{"formula": "Mg on Ga's site with added H near the interface of amorphous SiO2 on amorphous InGaZnO4 (model 2)", "case": "3.9 Å into the amorphous InGaZnO4 from interface 1", "xc": "HISS", "remark": "one site in one model; shallow levels aren't counted", "stable charge with the Fermi level at the VBM of amorphous InGaZnO4 [e]": 2, "stable charge with the Fermi level at the CBM of amorphous InGaZnO4 [e]": 0.00}
{"formula": "a Ga vacancy near the interface of amorphous Al2O3 on amorphous InGaZnO4", "case": "0.4 Å into the amorphous InGaZnO4 from interface 1", "xc": "r2SCAN meta-GGA", "remark": "one site in one model; shallow levels aren't counted; includes a wider rearrangement of the stack", "stable charge with the Fermi level at the VBM of amorphous InGaZnO4 [e]": 1, "stable charge with the Fermi level at the CBM of amorphous InGaZnO4 [e]": -3}
{"formula": "interstitial-type O defect near the boundary of non-crystalline HfO₂ on non-crystalline InGaZnO₄", "case": "3.9 Å deep in the a-HfO₂ layer measured from interface 1, with bonds to 3 Hf and 1 O when charged +2, and to 3 Hf when charged -2", "xc": "HISS", "remark": "one site in one model; shallow levels aren't counted; includes a wider rearrangement of the stack; the defect moves or rebonds away from this site; its depth differs with its charge", "stable charge with the Fermi level at the VBM of amorphous InGaZnO4 [e]": 2, "stable charge with the Fermi level at the CBM of amorphous InGaZnO4 [e]": -2}